crystal  system  functional  remark  result
gaseous SiH2Cl2  name: dichlorosilane (DCS)  binary-encounter-Bethe (BEB) theory on Hartree-Fock orbitals with an ωB97M-V threshold  not checked against measurements  100 eV total electron ionisation (EI) cross-section 9.17 Å²; 200 eV total electron ionisation (EI) cross-section 7.03 Å²; 500 eV total electron ionisation (EI) cross-section 4.00 Å²; 1000 eV total electron ionisation (EI) cross-section 2.39 Å²
an O vacancy with added H near the interface of amorphous Al2O3 on amorphous InGaZnO4  1.2 Å into the amorphous Al2O3 from interface 1  hybrid DFT (HSE06)  one site in one model; includes a wider rearrangement of the stack; a lower structure may be missing; the passivant doesn't stay bonded at the defect; binding against interstitial H probably comes from the glass's unlike sites, not an attraction; not checked against measurements  Eb (positive if bound) vs. interstitial H 5.2 Å into amorphous Al2O3, EF at mid-gap of amorphous InGaZnO4 0.56 eV
methylated amorphous SiO2 (a model of SiOCH), with 2.8 Si-CH3 and 1.4 OH per nm²  SiCl4 adsorbed, 1.45 nm² cell  transition-state theory on rev-vdW-DF2//r2SCAN+rVV10  not checked against measurements; one patch of a glass that a learned potential made; the slab may have a lower form  Arrhenius E_des for intact molecular desorption at 250 °C 0.32 eV; log10 of the rate coefficient for molecular desorption in s⁻¹ at 150 °C 11.9; log10 of the rate coefficient for molecular desorption in s⁻¹ at 250 °C 12.7
Si40O40N18C10H14 model of amorphous SiOCN with 11 at.% hydrogen  reaction Si-C + H2 → Si-H + H-C of one molecule with one Si-C bond, at one 1.99 Å bond picked for a low transition state, with the attacked Si bonded to 2 O, 1 N and 1 C, and the leaving C to 4 Si at angles of 101°, 109° and 119° to the bond  transition-state theory on r2SCAN+rVV10  not checked against measurements; the glass is a bond-switching model; other bonds change too; no tunnelling or back reaction  log10(A/s⁻¹) at 900 °C (ZPE term included in A) 9.3
Ru(0001)-p(2×2)-O (θ = 1/4, hcp sites)  N atom (bonded to 2 C and Si; one of 2 alike) of intact adsorbed SiMe2(NMe2)2, coverage 0.99 per nm²  r2SCAN ΔSCF on r2SCAN+rVV10 geometries  its lab check passed, but had no case like this  N 1s BE (vs. EF, one-point calibration to experiment) 398.41 eV
wurtzite Al0.83Sc0.17N alloyed with Ga at 33.3% of the cation sites  stress-free, one quasi-random Al24Ga16Sc8N48 cell, single domain  DFT (r2SCAN)  not checked against measurements  elastic stiffness coefficient c11 (Voigt notation) 336 GPa; elastic stiffness coefficient c12 (Voigt notation) 139 GPa; elastic stiffness coefficient c13 (Voigt notation) 117 GPa; elastic stiffness coefficient c33 (Voigt notation) 306 GPa; elastic stiffness coefficient c44 (Voigt notation) 98 GPa
gas-phase reaction FeCp(SiH3)(CO)2 → FeCp(SiH3)(CO) + CO  -  a collision-limit estimate on r2SCAN-D4//PBE0-D3(BJ)  not checked against measurements; a ground state's spin is unsure  common logarithm of an upper bound on the high-pressure-limit rate constant in s⁻¹ at 200 °C -6.1; common logarithm of an upper bound on the high-pressure-limit rate constant in s⁻¹ at 300 °C -1.6; common logarithm of an upper bound on the high-pressure-limit rate constant in s⁻¹ at 400 °C 1.5
amorphous 1:3:6 indium-gallium-zinc oxide  Zn atom (bonded to 4 O; 3.53 Å from the defect) at an O vacancy (charge +2; the missing O was bonded to 1 Ga and 2 Zn; nearest metals Ga at 1.8 Å, Zn at 2.6 Å, Zn at 3.0 Å, Zn at 3.3 Å and Zn at 3.5 Å)  DFT (r2SCAN)  not checked against measurements; a learned potential made the glass; includes a lasting rearrangement of the glass; without the cell's charged background, about 0.2 eV higher per unit of positive charge; with the core hole its sign may differ  Zn 1s XPS binding energy shift (initial-state approximation) referenced to the mean of all Zn sites in the defect-free film -0.49 eV; Zn 1s binding energy shift in the initial-state approximation, relative to the same atom without the defect -0.21 eV